First-principles data

crystal & symmetry & system & expt. & theory & remark & result \\
\hline
ordered In$_{0.5}$Al$_{0.5}$Sb & P3m1, #156 & -1.2% biaxial strain in the (0001) plane & - & PBE & - & unit-cell parameter a 4.477 Å; cell length c 7.502 Å \\
ordered Mg$_{0.5}$Zn$_{0.5}$O & P3m1, #156 & neutral O monovacancy (site 5 of 6), 36-atom simulation cell, with respect to the elemental phases & - & MACE-MPA-0 (machine-learned potential) & - & E$_{form}$ 5.85 eV \\
LaYAl6 & P-6m2 & (11-20) surface, 16.1 Å film & - & PBE & - & vacuum work function 3.29 eV \\
Ga3Te2Se & C2/m & - & - & PBE+D3(BJ) & - & orientationally averaged effective hole mass (harmonic average) 0.318 m_e \\
L12 Ni$_3$Fe & - & - & ordered moment = 3 μB (for Fe, ordered alloy, approximate value, neutron scattering) & revPBE & - & average DOS within approximately ±0.2 eV of the Fermi level 0.758 states/eV per atom; Fermi-surface average of v$_F$ 3.204 10⁵ m/s; near-E$_F$ spin polarization -60.96 %; maximum local spin moment 2.920 μB \\
GaAlSb2 & P-4m2 & (100) surface, 6.5 Å film & - & PBE+D3 & doubtful & vacuum work function 4.73 eV \\
MgZnBr$_3$Cl & P-1, #2 & - & - & LDA & - & electron band mass 0.33 m_e \\
W$_2$Ni & I4/mmm, #139 & (001)-oriented surface, film thickness 8.3 Å & - & RPBE & - & calculated bandgap energy 0.00 eV \\